formula  space group  case  method  result  experiment
TlAlSe₂  I4/mcm  -  a calculation of effective masses (r2SCAN on HSE06's structure, without spin-orbit coupling)  effective hole mass m_h* along the direction of smallest mass 0.46 m0; hole effective mass in the heaviest direction 2.87 m0; energy separation to the next band at the valence band maximum 0.56 eV; minimum interband spacing to the next-higher band over near-edge electron states 2.80 eV; minimum splitting between the top two valence bands near the VBM 0.28 eV; average effective mass of the heavier carrier (r2SCAN) 0.64 m0  -
Zn₂Pt₃O₈  C2/m  temperature: 300  Boltzmann equation in r2SCAN  average κ_L at 300 K (BTE, r2SCAN) 32.36 W m-1 K-1; relative coherence contribution to the lattice thermal conductivity at 300 K (BTE, r2SCAN) 1 %  -
PtSnF₆  R3̄  -  r2SCAN+rVV10  calculated VBM–CBM gap 1.91 eV  -
Hf₂GeSiO₈  I4̄m2  -  DFT-r2SCAN  volume per atom 11.2 Å^3/atom  -
Tl2PbI4  Cmmm  -  r2SCAN+rVV10  magnetic moment 0.00 Bohr magnetons per atom  -
Na₁₁Hg₂Cd₂  C222  -  DFT-r2SCAN  magnetic moment 0.00 Bohr magnetons per atom  -
PaSe  Fm-3m  no spin  DFT-r2SCAN  formation energy per atom -1.30 eV per atom  -
sodium hydrogen sulfide (NaHS)  R3m  -  r2SCAN+rVV10  formation energy per atom -0.82 eV per atom  NaHS (II, R-3m): formation enthalpy -56.5 kcal/mol